{"compound": "Hf3TiSi4O16", "space_group": "P-4m2", "system": "(210) surface", "method": "r²SCAN", "surface energy per unit area [J/m²]": 1.4}
{"compound": "Ta4HgSe2", "space_group": "I4/mmm", "method": "r²SCAN+rVV10", "atomic volume [Å³/atom]": 20}
{"compound": "BaMo6O12", "space_group": "R-3", "method": "r²SCAN", "crystal density [g/cm³]": 6.31, "formation energy with respect to competing phases [meV/atom]": 41, "atomisation energy per atom [eV per atom]": 5.83}
{"compound": "ThHfO4", "space_group": "C2/c", "method": "r²SCAN", "formation energy per atom [eV per atom]": -4.0}
{"compound": "K4Hf3Ti9N16(102) slab", "space_group": "P4mm", "method": "r²SCAN", "surface energy per unit area [J/m²]": 1.3}
{"compound": "V2MnCo2Si", "space_group": "I4_1/amd", "method": "r²SCAN", "crystal density [g/cm³]": 6.91, "formation energy with respect to competing phases [meV/atom]": 118, "atomisation energy per atom [eV per atom]": 4.74, "Fermi-level density of states [per eV per atom]": 0.72}
{"compound": "RhCuZn2Sb2(112) slab", "space_group": "I-42d", "method": "r²SCAN+rVV10", "surface energy per unit area [J/m²]": 1.1}
{"compound": "Li2Sr3CuAs3", "space_group": "Cmcm", "method": "r²SCAN+rVV10", "atomic volume [Å³/atom]": 23}
{"compound": "Ag10GaAl5F28(001) slab", "space_group": "P4/m", "system": "slab: large", "method": "the study of adsorption in HSE06 (starting from r²SCAN+rVV10's structures)", "remark": "on one of two sides that nearly tie", "E_ads of CO (HSE06) [eV]": -0.73}
{"compound": "NiGe(OH)6", "space_group": "R-3", "system": "point defect V_O^{0}, O-rich conditions", "method": "r²SCAN+U", "E_form [eV]": 4.0}
{"compound": "B4 MgSe", "method": "r²SCAN+rVV10", "calculated VBM–CBM gap [eV]": 3.3, "observed": "MgSe (zinc blende, F-43m): band gap = 4.05 eV (300 K)"}
{"compound": "Li2Ga2GeS6", "space_group": "Fdd2", "method": "HSE06", "calculated smallest valence-to-conduction band separation at the same k-point [eV]": 3.81, "calculated SOC-corrected band gap [eV]": 3.76, "crystal density [g/cm³]": 2.87, "formation energy with respect to competing phases [meV/atom]": 40, "observed": "band gap = 3.72 eV (orthorhombic, 80 K), band gap = 3.65 eV"}
{"compound": "LuHfTaN4", "space_group": "P2_1", "method": "r²SCAN", "total magnetic moment per atom [μB per atom]": 0.0}
{"compound": "Dy3InSe6", "space_group": "Pnnm", "method": "r²SCAN", "atomic volume [Å³/atom]": 24}
{"compound": "Sb2As2OSe2S3", "space_group": "P21", "method": "r²SCAN+D4", "shear modulus μ [GPa]": 12, "Young's modulus (Y) [GPa]": 30}
{"compound": "PbTi2O6(10-1) slab", "space_group": "C2/m", "method": "r²SCAN+rVV10", "remark": "about 0.3 eV more on a face of like energy", "ionisation potential from a semi-local functional [eV]": 7.55, "semi-local DFT electron affinity (EA) [eV]": 6.11}
{"compound": "InAlO3", "space_group": "P6_3/mmc", "method": "r²SCAN", "crystal density [g/cm³]": 5.80, "formation energy with respect to competing phases [meV/atom]": 32, "atomisation energy per atom [eV per atom]": 5.45}
{"compound": "V4CoNi3Cu4(001) slab", "space_group": "P2/m", "system": "slab: large", "method": "RPBE", "DFT (RPBE) adsorption energy for H* [eV]": -0.14, "DFT (RPBE) adsorption energy for S* [eV]": -0.89, "hydrogen adsorption energy minus sulfur adsorption energy calculated with the RPBE functional [eV]": 0.75}
{"compound": "Ga2S3", "space_group": "I4cm", "method": "r²SCAN", "shear modulus μ [GPa]": 18, "Young's modulus (Y) [GPa]": 44}
{"compound": "LaSb3S6", "space_group": "P2_1/m", "method": "r²SCAN+D4", "hydrogenic donor binding energy [meV]": 12.9, "effective Bohr radius of a hydrogenic donor [angstrom]": 16.2, "acceptor ionisation energy in the hydrogen-like model [meV]": 20.9, "effective acceptor Bohr radius aA [angstrom]": 10.3, "static dielectric constant for point-charge screening": 36.4}
{"compound": "VNi12CuZn2", "space_group": "I4/mmm", "method": "r²SCAN", "K0 [GPa]": 206}
{"compound": "Fe2ReIn", "space_group": "Cmcm", "method": "r²SCAN", "atomic volume [Å³/atom]": 16}
{"compound": "NiO", "space_group": "P6_3/mmc", "method": "r²SCAN+U", "K0 [GPa]": 209, "observed": "NiO (Fm-3m): bulk modulus = 189 GPa"}
{"compound": "Lu3O3(OH)Se", "space_group": "R-3m", "method": "G₀W₀@r²SCAN", "calculated G₀W₀ gap [eV]": 3.67}